{"formula": "O vacancy near the interface of SiO2 on a Si0.75Ge0.25(001) layer strained to the Si lattice", "case": "0.9 Å into the Si0.75Ge0.25 from interface 1, total charge 0, reaction: Si-Si + H2 → Si-H + H-Si", "xc": "r²SCAN", "remark": "one path at one site in one model; not checked against measurements", "back-reaction barrier, Eb,rev [eV]": 2.04}
{"formula": "low-density amorphous structure of InGaZnO4 at 5.53 grams per cubic centimetre", "case": "Ga atom (neighbours O at 1.83, 1.83 and 1.86 Å; H at 1.64 Å; nearest metal Zn at 3.09 Å; 1.64 Å from the defect) at an O vacancy holding two H (charge +2; as one H on metal and a hydroxyl; the missing O was bonded to 1 Ga and 2 Zn; nearest metals Ga at 2.1 Å, Zn at 2.2 Å, Zn at 2.5 Å, Zn at 3.3 Å and Ga at 3.9 Å)", "xc": "HSE06 ΔSCF on r2SCAN geometries", "remark": "not checked against measurements; a learned potential made the glass; without the cell's charged background, about 0.2 eV higher per unit of positive charge", "Ga 2p core-level binding energy shift relative to the Ga average in the defect-free film [eV]": -0.01}
{"formula": "SiCl on Si-terminated Mo3Si(110)", "xc": "rev-vdW-DF2", "total net Bader charge summed over the adsorbate atoms [e]": -0.21, "ΔΦ upon adsorption (1 adsorbate per 1.35 nm²) [eV]": 0.22, "upper end of the adsorbate's harmonic vibrational spectrum [cm⁻¹]": 566}
{"formula": "InGaZnO4 (R3m) with Ta on 25% of the In sites (3.1×10²¹ cm⁻³)", "case": "crystal with Ga and Zn in separate layers, periodic array of neutral dopants, at the undoped r2SCAN lattice, no spin-orbit coupling", "xc": "LAK on r2SCAN geometries", "remark": "not checked against measurements", "EV(doped) − EV(undoped) with the host cores aligned [eV]": 0.051, "unfolded spectral weight of the valence band maximum [%]": 97, "Ta share of the VB edge [%]": 0.1, "minority-minus-majority spin splitting of the valence band maximum (VBM) [eV]": 0.001, "doping-induced conduction band edge shift (aligned at the host cores) [eV]": 0.049, "CBM spectral weight [%]": 89}